Conduction electrons in scheelite-type CaSeO₄ was studied in r2SCAN+SOC, where its thermopower at 600 K for a doping level of 1e+18 cm⁻³ equals -510 μV/K, its thermopower at 600 K for a doping level of 1e+19 cm⁻³ equals -314 μV/K, its thermopower at 600 K for a doping level of 1e+20 cm⁻³ equals -137 μV/K and its thermopower at 600 K for a doping level of 1e+21 cm⁻³ equals -48 μV/K.
Holes in the valence band of ordered Hf₀.₂₅Zr₀.₇₅S₂ in R-3m, #166 was studied in r2SCAN+SOC (remark: The undoped crystal's own electrons and holes change the coefficient by 10 μV/K or more up to 10¹⁸ per cm³ at 900 K, and the second set's often at heavier doping and lower temperature too. Those values hang on the gap, and on giving electrons and holes the same relaxation time. r2SCAN usually makes a gap too narrow. HSE06 gives these bands a gap of 1.60 eV), where its thermopower at 300 K for a doping level of 1e+18 cm⁻³ equals 608 μV/K, its thermopower at 300 K for a doping level of 1e+19 cm⁻³ equals 410 μV/K, its thermopower at 300 K for a doping level of 1e+20 cm⁻³ equals 213 μV/K and its thermopower at 300 K for a doping level of 1e+21 cm⁻³ equals 59 μV/K.
Ru2SeS3 in P21 was studied in r2SCAN+SOC (remark: The undoped crystal's own electrons and holes change the coefficient by 10 μV/K or more up to 10¹⁸ per cm³ at 600 K and up to 10²⁰ at 900 K, and the second set's often at heavier doping and lower temperature too. Those values, of which some even have their sign reversed, hang on the gap, and on giving electrons and holes the same relaxation time. r2SCAN usually makes a gap too narrow. HSE06 gives these bands a gap of 1.45 eV), where its undoped electrical conductivity over relaxation time at 600 K equals 0.015 ×10¹⁸ per Ω m s and its undoped electrical conductivity over relaxation time at 900 K equals 0.26 ×10¹⁸ per Ω m s.
Within r2SCAN+rVV10, kaolinite (Al₂Si₂O₅(OH)₄) is found to have a vibrational contribution to the free energy at 50 K of 146 meV per atom, a vibrational contribution to the free energy at 100 K of 146 meV per atom, a vibrational contribution to the free energy at 200 K of 141 meV per atom, a vibrational contribution to the free energy at 298 K of 132 meV per atom, a vibrational contribution to the free energy at 600 K of 77 meV per atom and a vibrational contribution to the free energy at 1000 K of -43 meV per atom.
Within DFT-r2SCAN, Mg₃MoN₄ in C2/m, #12 is found to have a highest LO frequency of the IR-active modes of 916 cm-1.
Ba₂PdTiO₆ in Fm-3m, #225 was studied in r2SCAN+SOC (remark: The undoped crystal's own electrons and holes change the coefficient by 10 μV/K or more up to 10¹⁹ per cm³ at 600 K and up to 10²⁰ at 900 K, and the second set's often at heavier doping and lower temperature too. Those values, of which some even have their sign reversed, hang on the gap, and on giving electrons and holes the same relaxation time. r2SCAN usually makes a gap too narrow. HSE06 gives these bands a gap of 2.05 eV), where its intrinsic charge-carrier density (n_i, 600 K) equals 2.5e+17 cm^-3 and its intrinsic charge-carrier density (n_i, 900 K) equals 6.2e+18 cm^-3.
Holes in ilmenite-type LiAsO3 in R-3 was studied in HSE06+SOC, where its thermopower at 600 K for a doping level of 1e+18 cm⁻³ equals 878 μV/K, its thermopower at 600 K for a doping level of 1e+19 cm⁻³ equals 680 μV/K, its thermopower at 600 K for a doping level of 1e+20 cm⁻³ equals 481 μV/K and its thermopower at 600 K for a doping level of 1e+21 cm⁻³ equals 284 μV/K.
Within DFT-r2SCAN, CsSbO2 in C2/c is found to have a specific isochoric heat capacity c_v at T = 298 K of 0.296 J/(g K).
LiGeBO4 in I-4 was studied in DFT-r2SCAN, where its refractive index n_⊥ for polarisation normal to c equals 1.691 and its n_c equals 1.702. Experimentally, LiGeBO4 (I-4) has a refractive index of 1.6914 (at 589 nm, greatest principal value).
SrMgVF₆ in P-31c, #163 was studied in r2SCAN+U, where its Sr RMS displacement per axis at 298 K equals 0.094 Å, its Mg RMS displacement per axis at 298 K equals 0.095 Å, its V RMS displacement per axis at 298 K equals 0.090 Å and its F RMS displacement per axis at 298 K equals 0.122 Å.
Holes in the valence band of YBO₃ in Cmcm, #63 was studied in HSE06+SOC, where its peak τ-scaled power factor σS²/τ at 300 K equals 19 ×10¹⁰ W/(m K² s), its peak τ-scaled power factor σS²/τ at 600 K equals 32 ×10¹⁰ W/(m K² s) and its peak τ-scaled power factor σS²/τ at 900 K equals 36 ×10¹⁰ W/(m K² s).
In₂Si₂O₇ in Fd-3m, #227 was studied in DFT-r2SCAN, where its vibrational contribution to the free energy at 50 K equals 84 meV per atom, its vibrational contribution to the free energy at 100 K equals 82 meV per atom, its vibrational contribution to the free energy at 200 K equals 76 meV per atom, its vibrational contribution to the free energy at 298 K equals 63 meV per atom, its vibrational contribution to the free energy at 600 K equals -8 meV per atom and its vibrational contribution to the free energy at 1000 K equals -154 meV per atom.
Within r2SCAN+SOC, conduction electrons in ordered BaTe₀.₂Se₀.₈ in Immm, #71 is found to have a peak τ-scaled power factor σS²/τ at 300 K of 9.3 ×10¹⁰ W/(m K² s), a peak τ-scaled power factor σS²/τ at 600 K of 27 ×10¹⁰ W/(m K² s) and a peak τ-scaled power factor σS²/τ at 900 K of 51 ×10¹⁰ W/(m K² s).
Within r2SCAN+rVV10, MgS₂O₆F₂ in P-3, #147 is found to have a square root of the c-axis mean-square displacement (MSD) of Mg at 298 K of 0.141 Å, a u_rms,⊥c(Mg, 298 K) of 0.102 Å, a square root of the c-axis mean-square displacement (MSD) of S at 298 K of 0.124 Å, a u_rms,⊥c(S, 298 K) of 0.105 Å, a square root of the c-axis mean-square displacement (MSD) of O at 298 K of 0.161 Å and a u_rms,⊥c(O, 298 K) of 0.123 Å.
BaAl2Se4 in Cccm was studied in r2SCAN+rVV10, where its vibrational contribution to the free energy at 50 K equals 33 meV per atom, its vibrational contribution to the free energy at 100 K equals 28 meV per atom, its vibrational contribution to the free energy at 200 K equals 7 meV per atom, its vibrational contribution to the free energy at 298 K equals -25 meV per atom, its vibrational contribution to the free energy at 600 K equals -164 meV per atom and its vibrational contribution to the free energy at 1000 K equals -407 meV per atom.
Within DFT-r2SCAN, La3Cu3Sb4 in I-43d (remark: without LO-TO splitting) is found to have a top zone-centre optical mode of 167 cm-1.
ordered Mg₀.₅Hg₀.₅Te in Pmn2₁, #31 was studied in r2SCAN+rVV10 and r2SCAN, where its stiffness matrix element C11 equals 63.4 GPa, its stiffness matrix element C12 equals 24.3 GPa, its stiffness matrix element C13 equals 36.4 GPa, its stiffness matrix element C22 equals 60.5 GPa, its stiffness matrix element C23 equals 34.9 GPa and its stiffness matrix element C33 equals 50.6 GPa.
Within HSE06+SOC, Pb₆S₅ in C2/m, #12 is found to have an intrinsic Seebeck coefficient at 300 K of -13 μV/K, an intrinsic Seebeck coefficient at 600 K of -15 μV/K and an intrinsic Seebeck coefficient at 900 K of -9 μV/K.
Y4Te2SeS4 in C2/m was studied in r2SCAN+rVV10 and r2SCAN, where its Fröhlich α (electrons) equals 1.55, its polaron binding energy E_pol (electron) equals 44 meV, its electron polaron mass equals 0.78 m₀, its Fröhlich coupling constant α for holes equals 1.59, its polaron binding energy for holes equals 43 meV and its polaron effective mass m_p* (holes) equals 0.91 m₀.
Within DFT-r2SCAN, Rh 3d core-level photoemission in SrRhGe₃ in I4mm, #107 (reference: rhodium, in space group 225) is found to have an E_B referred to the Fermi level of 307.03 eV, a binding energy shift ΔE_B of -0.17 eV, an initial-state term of the binding energy shift ΔE_B of -0.60 eV and a final-state relaxation component of ΔBE of 0.43 eV.
C₄H₆ClLiO₆ in P-1, #2 was studied in r2SCAN+rVV10 (remark: without LO-TO splitting), where its top zone-centre optical mode equals 3177 cm-1.
Within DFT-r2SCAN, Pr₇Pt₃ in P6₃mc, #186 is found to have a bulk resistivity at room temperature of 270.0 μΩ cm.
Within DFT-r2SCAN, Pt₂Ga₃ in P-3m1, #164 (remark: without LO-TO splitting) is found to have a top zone-centre optical mode of 219 cm-1.
Holes in the valence band of K₃Ta(O₂)₄ in I-42m, #121 was studied in HSE06+SOC (remark: The holes are so heavy that they may hop rather than move in bands, which the calculation assumes), where its thermopower at 300 K for a doping level of 1e+18 cm⁻³ equals 736 μV/K, its thermopower at 300 K for a doping level of 1e+19 cm⁻³ equals 537 μV/K, its thermopower at 300 K for a doping level of 1e+20 cm⁻³ equals 340 μV/K and its thermopower at 300 K for a doping level of 1e+21 cm⁻³ equals 150 μV/K.